Calculated properties

r²SCAN run on Fe2Rh6Pt [#12] finished: ρλ along the worst axis = 18.4 ×10⁻¹⁶ Ω m²
r²SCAN run on Li6RuH8 [Fm-3m] finished: average Bader volume per Li atom = 3.4 Å^3, average Bader volume per Ru atom = 17.9 Å^3, average Bader volume per H atom = 10.9 Å^3
r²SCAN run on CaPd5Sb2 [#71] finished: EFG V_zz (Ca) = 1.33 ×10²¹ V/m², η_Q(Ca) = 0.56, absolute value of eQV_zz/h at the calcium nucleus = 1.31 MHz, highest pure quadrupole resonance frequency of calcium = 0.272 MHz, EFG V_zz (Sb) = 14.2 ×10²¹ V/m², η_Q(Sb) = 0.48
r²SCAN run on Ti3CuN [#63] finished: interband ε_2 at 3 eV = 12, interband ε_2 at 5 eV = 7.1
r²SCAN+rVV10 run on Ba2PdAg3Bi4 [P-4m2] finished: R at λ = 450 nm = 48 %, R at λ = 550 nm = 43 %, R at λ = 633 nm = 40 %, R at λ = 650 nm = 40 %
r²SCAN run on Tl2ReF7 [#15] finished: magnetization M = 0.20 μ_B/atom
r²SCAN run on Ta3AuN [#63] finished: E_f = -0.61 eV per atom
HSE run on PtAl2Br4Cl4 [#12] finished: computed minimum direct energy gap = 3.30 eV, computed band gap with SOC = 3.13 eV, computed SOC-corrected minimum direct gap = 3.16 eV